N diffusion along the Σ11 (332)[1-10] symmetric tilt grain boundary in bcc Ta was studied in r2SCAN meta-GGA (remark: this method missed its lab check), where its solute segregation energy from the preferred site in bulk tantalum (negative for binding) equals -0.49 eV.